First-principles data

Crystal; Space group; Functional; Remark; Heat of formation [eV per atom]
HfMo2O; No. 65; r2SCAN meta-GGA; -; -0.68
Mg4BeSe2Te3; No. 44; MACE-MPA-0 (machine-learned potential); -; -0.91
SrNb2O6; No. 12; r2SCAN meta-GGA; -; -3.11
Ag3Bi; No. 59; r2SCAN meta-GGA; -; 0.08
SrCaSi4; No. 119; SOGGA; -; -0.44
Ga2Si2O7; No. 12; DFT (PBEsol); -; -2.38
CaBiBO4; C2/m; r2SCAN meta-GGA; -; -2.36
LiTaIrGa; No. 216; DFT (PBEsol); -; -0.59
Ti2MoAl2; C2/m; HSE06 hybrid DFT; -; -0.33
CsRb2Cl3; No. 164; DFT (PBEsol); -; -1.99
ScIn2AlN4; No. 160; PET-MAD-S 1.6+D3(BJ) (machine-learned potential); -; -0.89
Nb2W2TiC5; No. 156; WC; doubtful: it includes the strain energy of another functional's geometry; -0.22